Simulation summary

Within WC, Cr2F5 (chromium fluoride) (C2/c) is found to have a magnetic moment of 1.00 μB per atom.

Cr2OSI2 (Pmm2) was studied in TPSS, where its magnetic moment equals 1.00 μB per atom.